First-principles data

Im-3m Na(100) on I4mm Pb2ZrTiO6(110) [perovskite (100)] | r2SCAN+rVV10 | shortest interatomic distance across the interface: 2.38 Å | interface dipole Δ: 0.279 eV